amorphous In-Ga oxide (In:Ga = 3:1), In atom (with a share of the trapped electrons; neighbours O at 2.09, 2.22, 2.27 and 2.29 Å; nearest metal In at 2.86 Å; 2.52 Å from the defect) at interstitial H (charge -1; as a hydroxyl; nearest metals In at 2.5 Å, In at 2.6 Å, In at 2.8 Å, In at 3.0 Å and In at 3.3 Å) by r2SCAN (remark: a learned potential made the glass; it may ionize in a larger cell; metals trap two of the electrons, and in HSE06 such forms are almost never as stable as charge +1) -> change in s-orbital occupation in the atomic sphere relative to the same atom in the defect-free structure 0.15
amorphous In-Ga-Zn-O (In:Ga:Zn = 2:1:1), metal with a share of the trapped electrons at an O vacancy (charge 0) by LAK on r²SCAN geometries (remark: such values missed their lab check; a learned potential made the glass; some sites may ionize in a larger cell) -> average absolute value of e²qQ/h (C_Q) for ⁶⁷Zn at 6 such sites occupied by zinc 23.0 MHz, smallest magnitude of C_Q = e²qQ/h for ⁶⁷Zn among 6 sites where the species is Zn 15.8 MHz, upper end of the range of ⁶⁷Zn C_Q magnitudes across 6 sites occupied by zinc 45.9 MHz, 1σ dispersion in the magnitude of C_Q (e²qQ/h) for ⁶⁷Zn over 6 zinc sites 11.7 MHz, ⁷¹Ga nuclear quadrupole coupling constant C_Q (mean absolute value, 21 sites with Ga in that position) 20.1 MHz, minimum absolute ⁷¹Ga quadrupolar coupling constant C_Q among 21 sites where that atom is Ga 10.9 MHz
H interstitial at the (114)[1-10] symmetric tilt GB in C11b MoSi2, one solute atom per 0.81 nm² by PBEsol (remark: not checked against measurements; the fracture surfaces are metastable) -> solute-induced change in the work of separation per solute atom in the Rice-Wang model, lowest-energy site on either fracture surface (negative = embrittling) -0.73 eV
o-HfO2 [Pca21, No. 29], Ti–N defect pair (Ti_Hf–N_O), charge 0, spin 1/2, on the O site with 3 Hf at a mean 2.10 Å, about C1 symmetry, nucleus: Hf with 6 O at 2.03 to 2.24 Å and 1 N at 2.26 Å, 2.26 Å from the atom with the most spin by DD-PBE0 on HSE06 geometries (remark: hardly checked against measurements for such a metal; this charge is never the stable one; the electron may be partly the host's own; the isotropic part lacks core polarization) -> isotropic hyperfine coupling constant of ¹⁷⁷Hf -15.8 MHz, ¹⁷⁷Hf anisotropic hyperfine parameter b (A∥ = a + 2b) -0.34 MHz
amorphous SiO2 slab bearing 4.1 OH per square nanometer of surface, band of the umbrella of CH3 bonded to Si (2 modes per cell) at the reacting site after the step O-H* + SiMe3(OEt) → O-SiMe2(OEt)* + CH4, 1.5 nm² cell by PBEsol (remark: not checked against measurements; one small patch, and a learned potential made the glass; the product may have lower forms; rough, from few k-points) -> IR intensity per cell summed over both in-plane directions 67 km/mol
an extra Co atom in amorphous La2Hf2O7, charge +2, mean over cells by DD-PBE0 on r²SCAN geometries (remark: not checked against measurements; a learned potential made the glass) -> migration barrier over 10 Å from the lowest-energy site 2.13 eV
amorphous In-Ga-Zn-O (In:Ga:Zn = 1:3:6), Ga atom (bonded to 4 O; 3.41 Å from the defect) at an O vacancy holding two H (charge 0; as two H on metals; the missing O was bonded to 3 In and 1 Zn; nearest metals Zn at 2.3 Å, In at 2.3 Å, In at 2.4 Å, In at 2.5 Å and In at 3.0 Å) by r2SCAN (remark: such values missed their lab check; a learned potential made the glass) -> nuclear quadrupole coupling constant C_Q of ⁷¹Ga -19.2 MHz, quadrupole asymmetry parameter η 0.51
(10-10) face of beta-Si3N4 carrying 4.5 NH2 sites and 4.5 NH sites per nm², band of the symmetric N-H stretch of weakly hydrogen-bonded NH2 bonded to Si (one mode per cell) at the reacting site after the step N-H* + Hf(NMe2)4 → N-Hf(NMe2)3* + HNMe2, 1.3 nm² cell by r²SCAN+rVV10 (remark: such values missed their lab check in r2SCAN+rVV10; the product may have lower forms) -> harmonic wavenumber 3441 cm^-1, ω_harm (D in place of H) 2489 cm^-1